diamond-cubic Ge in Fd-3m, C on Ge's site next to a vacancy of Ge, at the measured lattice, charge -2, spin 1, about Cs symmetry, nucleus: Ge with 4 Ge at 2.44 to 2.48 Å, 3.55 Å from the atom with the most spin
functional: r2SCAN on HSE06 geometries
net spin on the atom (in its Voronoi cell): 0.040 electrons

HfO2 in Pca21, Ti on Hf's site next to Zr on Hf's site, charge -2, spin 1, about C1 symmetry, nucleus: Hf with 7 O at 2.06 to 2.28 Å, 3.51 Å from the atom with the most spin
functional: r2SCAN on HSE06 geometries
remark: the electron may be partly the host's own
net spin on the atom (in its Voronoi cell): 0.005 electrons

HZO in No. 7, complex formed by a fluorine substitutional on oxygen and a lanthanum substitutional on zirconium, polar orthorhombic phase, Hf and Zr in alternate (001) planes, charge -1, spin 1/2, on the O site with 1 Hf and 2 Zr at a mean 2.11 Å, about C1 symmetry, nucleus: Zr with 6 O at 2.11 to 2.42 Å and 1 F at 2.17 Å, with the most spin
functional: DD-PBE0 on HSE06 geometries
remark: this charge is never the stable one
net spin on the atom (in its Voronoi cell): 0.462 electrons

tetragonal germanium dioxide, complex formed by a nitrogen substitutional on oxygen and a silicon substitutional on germanium, charge 0, spin 1/2, about C2v symmetry, nucleus: Si with 5 O at 1.80 to 1.81 Å and 1 N at 1.89 Å, part of the defect, 1.89 Å from the atom with the most spin
functional: r2SCAN on HSE06 geometries
net spin on the atom (in its Voronoi cell): -0.010 electrons

monoclinic ZrO2 in P21/c, La on Zr's site next to La on Zr's site, charge -1, spin 1/2, about C1 symmetry, nucleus: La with 7 O at 2.21 to 2.54 Å, part of the defect, 2.54 Å from the atom with the most spin
functional: DD-PBE0 on HSE06 geometries
remark: this charge is never the stable one
net spin on the atom (in its Voronoi cell): 0.004 electrons

4H-SiC in P63mc, C on Si's site next to vanadium (V, which isn't a vacancy) on Si's site, 4H polytype, charge 0, spin 1/2, on the quasi-cubic site of Si and the quasi-cubic site of Si, about C1 symmetry, nucleus: Si with 4 C at 1.87 to 1.89 Å, 3.06 Å from the atom with the most spin
functional: HSE06
net spin on the atom (in its Voronoi cell): 0.010 electrons
net s spin on the atom (in its PAW sphere): 0.004 electrons
net p spin on the atom (in its PAW sphere): 0.005 electrons

h-BN in P63/mmc, B on N's site next to Si on B's site, at the measured lattice, charge 0, spin 1/2, about Cs symmetry, nucleus: Si with 2 N at 1.66 Å and 1 B at 1.76 Å, part of the defect, 1.76 Å from the atom with the most spin
functional: HSE06
net spin on the atom (in its Voronoi cell): 0.119 electrons
net s spin on the atom (in its PAW sphere): 0.002 electrons
net p spin on the atom (in its PAW sphere): 0.047 electrons
net d spin on the atom (in its PAW sphere): 0.010 electrons

tetragonal strontium titanate in No. 140, technetium substitutional on titanium, charge +2, spin 1/2, about C1 symmetry, nucleus: O with 1 Tc at 1.88 Å, 1 Ti at 2.10 Å and 2 Sr at 2.75 to 2.76 Å, 1.88 Å from the atom with the most spin
functional: r2SCAN on HSE06 geometries
remark: some of the distortion may be the host's own
net spin on the atom (in its Voronoi cell): 0.094 electrons